Calculated properties

## tetragonal SrAg6Si2 in P4/mmm
r2SCAN+rVV10 results
bulk modulus: 92 GPa